Computed values

Within r2SCAN, Al₄GeC₂ (#4) is found to have a magnetic moment of 0.00 Bohr magnetons per atom.
Hg₃O₂(TeO₃) (#186) was studied in r2SCAN+rVV10, where its magnetic moment equals 0.00 Bohr magnetons per atom.
Within r2SCAN, YNi₂C₂ (#6) (remark: the magnetic order is undecided) is found to have a magnetic moment of 0.11 Bohr magnetons per atom.
Within HSE06, PdTi3O8 (P2/m) is found to have a magnetic moment of 0.00 Bohr magnetons per atom.
Within r2SCAN, SrSiF6 (P42/mcm) is found to have a magnetic moment of 0.00 Bohr magnetons per atom.
Nb₃CrMn₂Si₃ (#38) was studied in r2SCAN, where its magnetic moment equals 0.00 Bohr magnetons per atom.
Within r2SCAN+rVV10, Sr₃PbPo₃Te (#221) is found to have a magnetic moment of 0.00 Bohr magnetons per atom.
MgMn₃O₄ (#186) was studied in r2SCAN+U, where its magnetic moment equals 0.00 Bohr magnetons per atom.
Ti₁₁CrGa₆ (#162) was studied in r2SCAN (remark: the magnetic order is undecided), where its magnetic moment equals 0.14 Bohr magnetons per atom.
Within r2SCAN, CaTi(BO₃)₂ (#148) is found to have a magnetic moment of 0.00 Bohr magnetons per atom.
Within r2SCAN, SrHfPtAu2 (Pmma) is found to have a magnetic moment of 0.00 Bohr magnetons per atom.
Within r2SCAN, RaAu₂SnS₄ (#50) is found to have a magnetic moment of 0.00 Bohr magnetons per atom.
m-ZrO₂ was studied in r2SCAN, where its magnetic moment equals 0.00 Bohr magnetons per atom.
CaTaWC (Cmcm) was studied in r2SCAN (remark: the magnetic order is undecided), where its magnetic moment equals 0.01 Bohr magnetons per atom.
Within r2SCAN, Al (#227) is found to have a magnetic moment of 0.00 Bohr magnetons per atom.
Sr₂MnOS₃ (#2) was studied in r2SCAN, where its magnetic moment equals 0.00 Bohr magnetons per atom.
Within r2SCAN, La₃Pt₂CuAu₃ (#189) is found to have a magnetic moment of 0.00 Bohr magnetons per atom.
Within r2SCAN+rVV10, LiSbF6 (R-3) is found to have a magnetic moment of 0.00 Bohr magnetons per atom.
Within r2SCAN, Zn₃PtO₅ (#51) is found to have a magnetic moment of 0.00 Bohr magnetons per atom.
Within r2SCAN+U+rVV10, FeZrF₇ (#2) is found to have a magnetic moment of 0.00 Bohr magnetons per atom.
Within r2SCAN, Ca(BH₄)₂ (#118) is found to have a magnetic moment of 0.00 Bohr magnetons per atom.
CuZn2O3 (P-4m2) was studied in r2SCAN, where its magnetic moment equals 0.00 Bohr magnetons per atom.
Within r2SCAN+U, MgMo₃O₆ (#7) is found to have a magnetic moment of 0.00 Bohr magnetons per atom.
La₂WO₅ (#47) was studied in r2SCAN, where its magnetic moment equals 0.00 Bohr magnetons per atom.